W4FeIr5 in P4/mmm was studied in DFT-r2SCAN, where its E_f equals -0.3 eV per atom.
Within r²SCAN+rVV10, AuSnSe4 in C2/m is found to have a volume of 23 A^3/atom.